Computed values

- monoclinic hafnium oxide [P2₁/c, no. 14], magnesium–sulfur complex (Mg_Hf–S_O), charge -1, spin 1/2, on the O site with 3 Hf at a mean 2.08 Å, about C1 symmetry, nucleus: Mg with 4 O at 1.95 to 2.21 Å and 1 S at 2.36 Å, part of the defect, 2.36 Å from the atom with the most spin: r²SCAN on HSE06 geometries (remark: this charge is never the stable one) quadrupole coupling eQVzz/h of ²⁵Mg -8.16 MHz, net spin on the atom (in its Voronoi cell) 0.009 electrons